Calculations on Ti₄PdInC₂ (space group P-6m2, #187) with HSE03 yield a mean atomic volume of 14 Å³/atom. With r2SCAN, we obtain for NiAs-type NbS (space group P63/mmc) (-1% uniaxial strain along [1-100]) a lattice constant a of 3.277 angstrom, a cell parameter along the c axis of 6.644 angstrom, a D_calc of 6.671 g cm⁻³, a mean distance to the closest neighbouring atom of 2.521 angstrom, a distance from sulfur to the closest atom in its first coordination shell of 2.521 angstrom and a maximum first-shell bond length around sulfur of 2.523 angstrom. As measured, unstrained NbS (NiAs type, P63/mmc) has a = 3.33, c = 6.39 Å. With r2SCAN, we obtain for CaWO₄ (space group P2/c, #13) (-0.8% biaxial strain in the (100) plane) a strain-induced change in total energy of 0.928 meV/atom and a ⟨σ∥⟩ (tension positive) of -1.493 GPa. Calculations on Rb₂PbAs₂ (space group Ibam, #72) with PET-OMat-S (machine-learned potential) yield an incompressibility of 15 GPa. Calculations on SrYAgSe₃ (space group Cmcm, #63) with PET-MAD-S 1.6+D3(BJ) (machine-learned potential) yield a shear modulus (VRH average) of 16.82 GPa, a Hill Young's modulus EH of 45.32 GPa, a ν (Hill average) of 0.347, a polycrystalline longitudinal sound velocity of 3.544 km/s, a vt (polycrystal) of 1.716 km/s and a Debye temperature ΘD from the average sound velocity of 195.7 K. With r²SCAN+D3(BJ)-ATM, we obtain for SrCu₃S₂O₂ (space group Amm2, #38) (remark: doubtful: the cell and its end members may not have kept one structure) a mixing energy relative to SrCu₃O₄ and SrCu₃S₄ in the Cmmm structure of 154.7 meV/atom. With PBEsol, we obtain for La₄Mg₃Ga (space group R-3m, #166) (remark: without LO-TO splitting) a highest-frequency Γ mode without LO–TO splitting of 209 cm⁻¹. With PBEsol, we obtain for MgPb₃Sn₂Te₆ (space group P3m1, #156) (remark: doubtful) an average electron effective mass of 0.14 m₀. Calculations on In2GaAl2N5 (space group I-4m2) with PBEsol yield a C13 of 139.9 GPa, a C33 of 224.1 GPa, a C44 of 113.8 GPa, a ν (Hill average) of 0.293, a calculated Vickers hardness (empirical relation) of 12.28 GPa and a polycrystalline longitudinal sound velocity of 7.028 km/s. Calculations on Cu₂ZrTe₃ (space group C2/m, #12) (at 6 GPa) with r2SCAN yield a lattice constant a of 19.78 angstrom, a b-axis lattice constant of 3.959 angstrom, a cell parameter along the c axis of 7.078 angstrom, a D_calc of 7.266 g cm⁻³, a mean distance to the closest neighbouring atom of 2.589 angstrom and a distance from zirconium to the closest atom in its first coordination shell of 2.751 angstrom. With PBE0, we obtain for MgBeZn₂O₄ (space group I-42m, #121) an incompressibility of 157 GPa. Calculations on CaMgAsH (space group P4/nmm, #129) with LDA+SOC yield a mean atomic volume of 17 Å³/atom. Calculations on Cd₆S₂SeTe₃ (space group P3m1, #156) with r²SCAN+D3(BJ) yield an average electron effective mass of 0.10 m₀. With PET-OMAD-S (machine-learned potential), we obtain for ordered In₀.₈Al₀.₂N (space group I-4m2, #119) (remark: without LO-TO splitting) a highest-frequency Γ mode without LO–TO splitting of 638 cm⁻¹. With r2SCAN, we obtain for Mg₂PdAuAl (space group C2/c, #15) (remark: doubtful) a mixing energy relative to Mg₂Pd₂Al and Mg₂Au₂Al in the Immm structure of -18.54 meV/atom. With TM, we obtain for AcTlSe₂ (space group R-3m, #166) a mean atomic volume of 34 Å³/atom.